Computed values

Crystal, Space group, Functional, Reflectance (450 nm) [%], Reflectance (550 nm) [%], Reflectance (633 nm) [%], Reflectance (650 nm) [%]
monoclinic Th₂Co, "C2/m, no. 12", r²SCAN, 63, 66, 67, 67
orthorhombic Mg₂AgZn₃, "Fmmm, no. 69", r²SCAN, 80, 75, 69, 68
orthorhombic ZrFeSi₂, "Pnma, no. 62", r²SCAN, 51, 55, 57, 57
CaLa2Zn9, R-3m, r²SCAN, 66, 65, 65, 65
tetragonal FeIr₄Ga₃, "P4/mmm, no. 123", r²SCAN, 49, 48, 48, 48
hexagonal Mg₆HgPb₂, "P6̄2m, no. 189", r²SCAN, 69, 74, 72, 71
full-Heusler Cu₂MnIn, -, r²SCAN, 37, 33, 67, 70
hexagonal Zr₅CBi₃, "P6₃/mcm, no. 193", r²SCAN, 50, 51, 54, 54
monoclinic Sc₃Ta₂WC₆, "C2/m, no. 12", r²SCAN, 42, 45, 47, 47
ThVB4, Cmmm, r²SCAN, 43, 45, 44, 45
tetragonal Ta₅Ru, "P4/mmm, no. 123", r²SCAN, 53, 57, 61, 62
BaPt4Ga6, P-6m2, r²SCAN, 52, 64, 68, 68
orthorhombic ZnRh₃O₆, "Cmmm, no. 65", r²SCAN, 34, 24, 21, 24
Ni6Ge2B, P-62m, r²SCAN, 48, 53, 55, 54
monoclinic LaRuZn, "P2₁/c, no. 14", r²SCAN, 54, 55, 59, 59
hexagonal LaScZn₄, "P6/mmm, no. 191", r²SCAN, 55, 50, 50, 51